Simulation summary

LDA on r2SCAN+rVV10 geometries predicts that a slab model of the orthorhombic Pca21 ZrO2 (100) surface (free-standing, 6 cation layers) (polar axis along c, 1×2 cell, no passivation, 2 Zr replaced by Sm with 1 vacant O site(s) per 51 Å² cell, dopants in the middle layers) (remark: not checked against measurements; the doped film is only metastable; includes a rearrangement of a face) has a Sm doping energy relative to bixbyite Sm2O3 as reactant and monoclinic ZrO2 as product of 0.534 eV per Sm and an absolute change in vacuum-level offset upon doping of 0.33 eV.